formula, case, functional, remark, "change in adsorbate binding energy from the clean surface (positive = weakened, negative = strengthened) [eV]"
CH3CH2O adsorbed on Ir(111) precovered with 1.9 (Cp) per nm², 1.61 nm² cell, r2SCAN+rVV10//rev-vdW-DF2, the same calculation in rev-vdW-DF2 missed its lab check on clean surfaces; the layer has a lower arrangement that the search missed; the clean surface's cell may differ in width, 0.11
CH3 adsorbed on Si-terminated tetragonal MoSi2(112) precovered with 1.8 C6H6 per nm², 1.65 nm² cell, optB88-vdW//rev-vdW-DF2, the same calculation in rev-vdW-DF2 missed its lab check on clean surfaces; an adsorbed state may be short-lived; the clean surface's cell may differ in width, 0.24
SiH3SiH2 adsorbed on Mo(321) precovered with 10.8 F per nm², 1.11 nm² cell, rev-vdW-DF2, this method missed its lab check on clean surfaces; an adsorbed state may be short-lived; an adsorbate has partly split, 2.44
CH₃* on hfac-precovered Ru(0001) (1.3 hfac/nm²), "1.59 nm² cell, hfac: hexafluoroacetylacetonate", r2SCAN+rVV10//rev-vdW-DF2, the same calculation in rev-vdW-DF2 missed its lab check on clean surfaces; the clean surface's cell may differ in width, -0.03
CH2OH adsorbed on Rh(111) precovered with 1.3 hfac per nm², "1.57 nm² cell, hfac: hexafluoroacetylacetonate", r2SCAN+rVV10//rev-vdW-DF2, the same calculation in rev-vdW-DF2 missed its lab check on clean surfaces; the slab's lower magnetic state isn't used; the clean surface's cell may differ in width, -0.35
SiH3SiH2SiH2 adsorbed on Si-terminated CoSi2(111) precovered with 2.7 Me-amd per nm², "1.49 nm² cell, Me-amd: N,N'-dimethylacetamidinate", r2SCAN+rVV10//rev-vdW-DF2, the same calculation in rev-vdW-DF2 missed its lab check on clean surfaces; a pose with a barely broken bond is lower; an adsorbed state may be short-lived; the layer has a lower arrangement that the search missed; the clean surface was searched harder than the layer; the clean surface's cell may differ in width, 0.34
SiCl₄ on Mo₃Si(110) with Si termination and an Cl precoverage of 4.4 per nm², 1.35 nm² cell, optB88-vdW//rev-vdW-DF2, the same calculation in rev-vdW-DF2 missed its lab check on clean surfaces; it binds differently on the clean surface, -0.11
SiH₃N(CH₃)₂ on TaSi₂(101̄2) with Si termination and an I precoverage of 6.5 per nm², 1.53 nm² cell, RPBE//rev-vdW-DF2, the same calculation in rev-vdW-DF2 missed its lab check on clean surfaces; the surface itself rearranges; an adsorbed state may be short-lived; it may split as it lands; the search may have missed a lower arrangement of the layer; it binds differently on the clean surface, 0.71
SiH₃CH₃ on Co/Si-terminated CoSi(100) with preadsorbed acac (2.6 nm⁻²), "1.56 nm² cell, acac: acetylacetonate", r2SCAN+rVV10//rev-vdW-DF2, the same calculation in rev-vdW-DF2 missed its lab check on clean surfaces; it may split as it lands; the slab's lower magnetic state isn't used; the clean surface's cell may differ in width; it binds differently on the clean surface, 1.11
SiH3SiH2 adsorbed on Ni-terminated δ-Ni2Si(100) (axes b < a < c) precovered with 22.9 Ni per nm², 1.05 nm² cell, rev-vdW-DF2, this method missed its lab check on clean surfaces; a pose with a barely broken bond is lower; an adsorbed state may be short-lived; a bond is so stretched that an adsorbate may be little more than its pieces, -0.15
TiCpCl3 adsorbed on Si-terminated C54-TiSi2(111) precovered with 8.8 Si per nm², 1.82 nm² cell, r2SCAN+rVV10//rev-vdW-DF2, the same calculation in rev-vdW-DF2 missed its lab check on clean surfaces; the search may have missed a lower arrangement of the layer; the clean surface's cell may differ in width, -0.08
SiH2Cl2 adsorbed on Si-terminated MnP-type RhSi(011) (axes b < a < c) precovered with 4.4 CH2CHCH2 per nm², 1.58 nm² cell, optB88-vdW//rev-vdW-DF2, the same calculation in rev-vdW-DF2 missed its lab check on clean surfaces; an adsorbed state may be short-lived, 0.04